DFT results

| formula | symmetry | theory | (ρλ)_max (worst transport axis) [×10⁻¹⁶ Ω m²] |
|---|---|---|---|
| Pd<sub>8</sub>In<sub>2</sub>Sb | C2/m, No. 12 | r²SCAN | 12.5 |